DFT results

r²SCAN predicts that FrICl2 [R-3m] has an electron effective mass of 0.91 electron masses. r²SCAN gives CuAg4Au3Al [Cm] a formation energy of -0.09 eV per atom. MACE-MPA-0 (machine-learned potential) gives HfFePtAl(110) surface [F-43m] (8.7 Å thick film) a surface energy of 1.62 J/m². PBEsol gives V_{Zn}[0] in ordered Zr0.5Ti0.5Zn2 [F-43m] (simulation box of 24 atoms) a density of states within about 0.4 eV of the Fermi level of 0.740 states/eV per atom, a spin polarisation near the Fermi level of -5.41 % and a largest spin moment on one atom of 1.189 μB. HSE06 predicts that Sc4SbTe3(100) surface [I4/mmm] (5.8 Å thick film) has a work function of 3.56 eV. PBEsol gives NbV2Ga2 [C2/m] a volume of 14.6 Å³ per atom. PBEsol gives the (100) surface of HgZn4STe4 [Imm2] (8.5 Å film) an electron affinity of 3.77 eV. HSE06 gives SrPdAgAs2(100) surface [P4/nmm] (6.6 Å thick film) a density of states within about 0.2 eV of the Fermi level of 0.535 states/eV per atom. PBEsol gives VCo3(111) surface [Pm-3m] (8.0 Å thick film) (remark: doubtful) a magnetic moment of 0.56 μB per atom. LDA gives BaIr2As2 [I4/mmm] (remark: doubtful: it includes the strain energy of another functional's geometry) a formation energy of -0.66 eV per atom. r²SCAN predicts that NbV4W5(110) surface [P4/mmm] (4.4 Å thick film) has a density of states within about 0.2 eV of the Fermi level of 1.322 states/eV per atom. MN15-L gives Ba2SO5 [C2] a hole mass (harmonic mean over directions) of 2.048 m_e. HSE06 gives Ba2YOsO6(110) surface [Fm-3m] (8.8 Å thick film) (remark: not the ground state; doubtful: it includes the strain energy of another functional's geometry) a surface energy of 1.52 J/m². HSE06+D3(BJ) predicts that Hf_{Mo} in 2H-MoS2 (with 12.5% hafnium) has a calculated widest gap near the Fermi level of 0.552 eV and a calculated gap between filled and empty levels of 0.000 eV. PBEsol predicts that ordered AlAs0.4Sb0.6 [Cm] (remark: doubtful) has an electron effective mass of 0.37 electron masses. PBEsol gives Y3Pt2Zn9 [C2/m] (remark: doubtful: it relaxed to a cell whose proportions differ from the given one's by over 8%) a density of states within about 0.4 eV of the Fermi level of 0.466 states/eV per atom. AM05 predicts that KCuH2 [I-42d] has a bulk modulus of 32 GPa. PET-OMat-S+D3(BJ) (machine-learned potential) gives Mg4HgSeTe4 [I-4] a formation energy of -0.74 eV per atom. HSEsol gives Re_{Mn} in MnZnGa2 [P4/mmm] (1 out of 8) a density of states within about 0.4 eV of the Fermi level of 0.236 states/eV per atom, a spin polarisation near the Fermi level of -2.26 %, a net spin moment of the cell of 1.848 μB and a largest spin moment on one atom of 4.077 μB. PBEsol gives a (11-20) film of ScCuO2 (about 10 Å thick, with In for the outermost Sc) an ionization energy of 4.54 eV. r²SCAN predicts that Sb substituting for Pb (site 2 of 3) in Pb3SnS4 [P21/m] (1 in 12) has a lattice constant a of 7.290 Å, a lattice constant b of 4.225 Å, a lattice constant c of 13.90 Å, a mean distance from the doped site to its 6 nearest neighbours of 2.877 Å and a change in volume per atom of -0.564 %. HSE06 predicts that a neutral Sb vacancy in USbTe [P4/nmm] (24-atom cell) (remark: doubtful) has a net spin moment of the cell of 22.22 μB. HSE06 predicts that V_{Ga}[0] (site 2 of 4) in Ga4Al4N7P [Cm] (32-atom supercell, elemental reference states) (remark: doubtful: it includes the strain energy of another functional's geometry) has a formation energy of 6.29 eV. r²SCAN predicts that a neutral Ti-on-K antisite (site 1 of 2) in K3TiTa2O9 [P-3m1] (30-atom cell) has a density of states within about 0.4 eV of the Fermi level of 0.222 states/eV per atom.